First-principles data

1. a free-standing (001) film of 6 cation layers cut from polar orthorhombic (Pca21) HfO2, polar axis c, 1×2 cell, with 1 × (O²⁻ added on the positive face and O²⁻ taken off on the negative face) per 52 Å² cell: r2SCAN+rVV10 (remark: not checked against measurements) mean bond length of O bound to 2 cations (at the polarization's negative face) 1.96 Å, mean Bader charge of O bound to 2 cations (at the polarization's negative face) -1.23 e, mean bond length of O bound to 3 cations (at the polarization's negative face) 2.13 Å, mean Bader charge of O bound to 3 cations (at the polarization's negative face) -1.34 e
2. a free-standing (111) film of 4 cation layers cut from polar orthorhombic (Pca21) Hf0.5Zr0.5O2, polar axis c, Hf and Zr in alternate planes, 1×2 cell, with 1 × (O²⁻ added on the positive face and O²⁻ taken off on the negative face) per 91 Å² cell: r2SCAN+rVV10 (remark: not checked against measurements) mean bond length of O bound to 2 cations (at the polarization's positive face) 2.01 Å, mean Bader charge of O bound to 2 cations (at the polarization's positive face) -1.27 e, mean bond length of O bound to 3 cations (at the polarization's positive face) 2.15 Å, mean Bader charge of O bound to 3 cations (at the polarization's positive face) -1.33 e, mean bond length of O bound to 4 cations (at the polarization's positive face) 2.21 Å, mean Bader charge of O bound to 4 cations (at the polarization's positive face) -1.35 e